NiPtIr2 (Cmcm, #63) was studied in r²SCAN, where its energy relative to the I-4m2 phase equals 92.25 meV/atom.
Within revTPSS, GeSb2S4 (R-3m, #166) (remark: doubtful: it includes the strain energy of another functional's geometry) is found to have an energy relative to the I-4m2 phase of 85.15 meV/atom.